DFT results

We ran r2SCAN molecular dynamics on the Hf PKA in HfO2 (hafnia) (baddeleyite-type monoclinic phase, a < b < c, β = 99°, 7 O neighbours, 192 atoms at 0 K, PKA launched ≈3° from a reversed bond vector (pointing away from that bonded atom), at 16° to the closest bond vector and 68° to the c axis, impact parameter 0.6 Å to the O atom 2.1 Å along the path) and found that its maximum PKA displacement at a recoil energy of 42.8 eV is 2.64 Å, its maximum PKA displacement at a recoil energy of 51.4 eV is 3.34 Å, its maximum PKA displacement at a recoil energy of 56.3 eV is 3.78 Å and its maximum PKA displacement at a recoil energy of 61.6 eV is 4.73 Å.